DFT results

With optB88-vdW on rev-vdW-DF2 geometries, we obtain for an ordered monolayer of the amine C18H39N (R-NH2 → RNH2*, R = octadecyl) on bare tetragonal SrTiO3(001), TiO2-ended (remark: this kind of calculation missed its lab check) a most favorable packing density by energy per molecule (3.3 or 4.95) of 3.30 molecules/nm².
Calculations on an ordered monolayer of the alcohol C8H18O (R-OH → RO* + H*, R = octyl, H* on a surface anion) on clean hexagonal La$_2$O$_3$(0001) slab with BEEF-vdW on rev-vdW-DF2 geometries (remark: this kind of calculation missed its lab check; at one density or more, includes a rearrangement of the surface) yield an optimal packing density among 2.99, 3.74 and 4.99 (lowest energy per molecule) of 2.99 molecules/nm².
Calculations on an ordered monolayer of the carboxylic acid C3H6O2 (R-COOH → RCOO* + H*, R = ethyl, H* on a surface anion) on bare GaN(10-10) with rev-vdW-DF2 (remark: this kind of calculation missed its lab check) yield an optimal packing density among 2.43, 3.04 and 4.06 (lowest energy per molecule) of 3.04 molecules/nm².
Calculations on an ordered monolayer of the sulfonic acid C4H10O3S (R-SO3H → RSO3* + ½ H2, R = butyl) on bare RuAl(110) with r2SCAN+rVV10 on rev-vdW-DF2 geometries (remark: this kind of calculation missed its lab check; r2SCAN+rVV10's magnetism here may be an artefact) yield a most favorable packing density by energy per molecule (3.19 or 3.99) of 3.19 molecules/nm².
With rev-vdW-DF2, we obtain for an ordered monolayer of the phosphonic acid C6H2F5O3P (R-PO(OH)2 → RPO3H* + ½ H2, R = pentafluorophenyl) on adsorbate-free W(110) surface (remark: this kind of calculation missed its lab check) an optimal packing density among 2.83, 3.54 and 4.04 (lowest energy per molecule) of 4.04 molecules/nm².
With r2SCAN+rVV10 on rev-vdW-DF2 geometries, we obtain for an ordered monolayer of the alcohol C12H26O (R-OH → RO* + H*, R = dodecyl, H* on a surface anion) on bare monoclinic ZrO2(001) (remark: this kind of calculation missed its lab check; at one density or more, includes a rearrangement of the surface) a most favorable packing density by energy per molecule (2.48 or 3.73) of 3.73 molecules/nm².
With optB88-vdW on rev-vdW-DF2 geometries, we obtain for an ordered monolayer of the carboxylic acid C7HF5O2 (R-COOH → RCOO* + ½ H2, R = pentafluorophenyl) on bare Ru(0001) (remark: this kind of calculation missed its lab check) an optimal packing density among 2.65, 3.17 and 3.97 (lowest energy per molecule) of 3.97 molecules/nm².
With BEEF-vdW on rev-vdW-DF2 geometries, we obtain for an ordered monolayer of the phosphonic acid C4H11O3P (R-PO(OH)2 → RPO3H* + ½ H2, R = butyl) on adsorbate-free Re(0001) surface (remark: this kind of calculation missed its lab check) an optimal packing density among 3.81, 4.36 and 5.08 (lowest energy per molecule) of 3.81 molecules/nm².
Calculations on an ordered monolayer of the aminosilane C22H49NSi (O-H* + R-SiMe2(NMe2) → O-SiMe2R* + HNMe2, R = octadecyl) on hydroxylated alpha-phase Al$_2$O$_3$ (1-102) carrying terminal OH at 4.1 nm⁻² and bridging OH at 4.1 nm⁻² with r2SCAN+rVV10 on rev-vdW-DF2 geometries (remark: this kind of calculation missed its lab check) yield a most favorable packing density by energy per molecule (2.05 or 2.74) of 2.05 molecules/nm².
With rev-vdW-DF2, we obtain for an ordered monolayer of the carboxylic acid C9H18O2 (R-COOH → RCOO* + H*, R = octyl, H* on a surface anion) on pristine (010) surface of β-Ga$_2$O$_3$ (remark: this kind of calculation missed its lab check) an optimal packing density among 1.46, 2.91 and 4.37 (lowest energy per molecule) of 1.46 molecules/nm².
Calculations on an ordered monolayer of the phosphonic acid C8H19O3P (R-PO(OH)2 → RPO3* + H2, R = octyl) on adsorbate-free Ir(111) surface with optB88-vdW on rev-vdW-DF2 geometries (remark: this kind of calculation missed its lab check) yield an optimal packing density among 3.93, 4.49 and 5.24 (lowest energy per molecule) of 4.49 molecules/nm².
With BEEF-vdW on rev-vdW-DF2 geometries, we obtain for an ordered monolayer of the phosphonic acid C2H7O3P (R-PO(OH)2 → RPO3H* + ½ H2, R = ethyl) on adsorbate-free Rh(111) surface (remark: this kind of calculation missed its lab check) an optimal packing density among 3.22, 4.02 and 4.6 (lowest energy per molecule) of 3.22 molecules/nm².
Calculations on an ordered monolayer of the phosphonic acid C11H25O4P (R-PO(OH)2 → RPO3H* + ½ H2, R = 11-hydroxyundecyl) on adsorbate-free Ta(110) surface with optB88-vdW on rev-vdW-DF2 geometries (remark: this kind of calculation missed its lab check) yield an optimal packing density among 3.72, 4.35 and 5.21 (lowest energy per molecule) of 4.35 molecules/nm².
With r2SCAN+rVV10 on rev-vdW-DF2 geometries, we obtain for an ordered monolayer of the carboxylic acid C5H10O2 (R-COOH → RCOO* + ½ H2, R = butyl) on adsorbate-free Nb(110) surface (remark: this kind of calculation missed its lab check; at one density or more, a carboxylate has bent over, and binds through its carbon too) an optimal packing density among 3.72, 4.34 and 5.21 (lowest energy per molecule) of 3.72 molecules/nm².